Calculated properties

Crystal, Space group, Case, Method, Remark, Result
orthorhombic Mg2TiO4, "Imma, no. 74", -, DFT (r2SCAN), -, softest optical mode frequency at q = 0 (negative if unstable) 173.3 cm-1
rhombohedral Ti2PdN, "R-3m, no. 166", -, DFT (PBEsol), -, softest optical mode frequency at q = 0 (negative if unstable) 100.5 cm-1; 300 K lattice-scattering resistivity in the basal plane 18.14 uOhm cm; c-axis ρe-ph at 300 K 56.52 uOhm cm; λe-ph 0.318; 300 K electron mean free path 6.163 nm
W5Mo4, I4/mmm, at 10 GPa, MACE-MPA-0 (machine-learned potential), -, softest optical mode frequency at q = 0 (negative if unstable) 123.3 cm-1
monoclinic CsK4H5, "C2/m, no. 12", under biaxial strain of -1.5% in the (001) plane, DFT (PBEsol), -, softest optical mode frequency at q = 0 (negative if unstable) 47.04 cm-1; average ε∞ 2.998; orientationally averaged refractive index in the long-wavelength limit 1.731
MnP-type PdSi, "Pnma, no. 62", "(100) biaxial strain, ε∥ = -3.6%, ε⊥ = 0", PET-OMat-S (machine-learned potential), -, softest optical mode frequency at q = 0 (negative if unstable) 96.68 cm-1
GaPbO3, P-31m, on the lattice of AlPbO3, MACE-MPA-0 (machine-learned potential), -, softest optical mode frequency at q = 0 (negative if unstable) -100.2 cm-1
orthorhombic In3P2Sb, "Imm2, no. 44", -, DFT (PBEsol), -, softest optical mode frequency at q = 0 (negative if unstable) 46.56 cm-1; Tr(κL)/3 at 300 K 13.78 W/mK; average lattice thermal conductivity of the isotopically pure crystal at 300 K 13.84 W/mK
monoclinic Ti2MoSi2, "C2/m, no. 12", -, PET-MAD-S 1.6 (machine-learned potential), doubtful: it relaxed to a cell whose proportions differ from the given one's by over 8%, softest optical mode frequency at q = 0 (negative if unstable) 129.2 cm-1
cubic KTaO3, "Pm-3m, no. 221", -, DFT (r2SCAN), doubtful: two programs disagree under PBEsol, softest optical mode frequency at q = 0 (negative if unstable) -26.74 cm-1
hexagonal RbCuS, "P6_3/mmc, no. 194", -, DFT (PBEsol), -, softest optical mode frequency at q = 0 (negative if unstable) 60.38 cm-1
tetragonal Ta4Cr, "I4/m, no. 87", -, PET-OMat-S (machine-learned potential), -, softest optical mode frequency at q = 0 (negative if unstable) 97.89 cm-1
rhombohedral C5Sn3, "R3m, no. 160", -, DFT (r2SCAN), -, softest optical mode frequency at q = 0 (negative if unstable) 69.85 cm-1